## gas-phase reaction SiMe(OMe)3 + NH3 → SiMe(NH2)(OMe)2 + MeOH
transition-state theory on ωB97M-V//PBE0-D3(BJ) results
remark: not checked against measurements; the barrier from the reactants' complex may be much higher
log10 of the rate per molecule in s⁻¹ at a co-reactant partial pressure of 100 Pa and 200 °C: -12.4
log10 of the rate per molecule in s⁻¹ at a co-reactant partial pressure of 100 Pa and 300 °C: -9.8
log10 of the rate per molecule in s⁻¹ at a co-reactant partial pressure of 100 Pa and 400 °C: -8.1